Calculated properties

a free-standing (100) film of 6 cation layers cut from polar orthorhombic (Pca21) Hf0.5Zr0.5O2, polar axis c, Hf and Zr in alternate planes, with 1 H2O taken up on each face per 26 Å² cell / one-shot HSE06 on r2SCAN+rVV10 orbitals and geometries (remark: this method missed its lab check; sensitive to the arrangement of H; the k-mesh can miss a band edge) / bulk-referenced IP on the positive side of the polarization 7.83 eV / ionization energy from the bulk VBM at the negative polar surface 8.04 eV
unsupported 6-cation-layer ZrO$_{2}$ (100) slab cleaved from the monoclinic P21/c phase, with 2 adsorbed H$_{2}$O per face in a 28 Å² surface unit cell / one-shot HSE06 on r2SCAN+rVV10 orbitals and geometries (remark: not checked against measurements; sensitive to the arrangement of H; the k-mesh can miss a band edge) / E$_{vac}$ − E$_{VBM}$ averaged over both surfaces 7.55 eV / χ (mean of both faces) 2.08 eV / calculated band gap (counting any surface states) 5.47 eV
isolated slab with 4 metal-atom layers built from bulk Fm-3m HfO$_{2}$ in the (111) orientation, symmetry-restricted, without adsorbates / HSE06 on r2SCAN+rVV10 geometries (remark: this method missed its lab check; keeps its phase only while its symmetry is held; the k-mesh can miss a band edge) / ionization energy from the bulk VBM averaged over both surfaces 7.83 eV
free-standing TiO$_{2}$(100) thin film (rutile, P42/mnm, 10 cation layers), clean surface / r2SCAN+rVV10 (remark: the same calculation in HSE06 missed its lab check; the k-mesh can miss a band edge) / IP (bulk VBM, higher-vacuum-level side) 7.75 eV / IP (bulk VBM, lower-vacuum-level side) 7.72 eV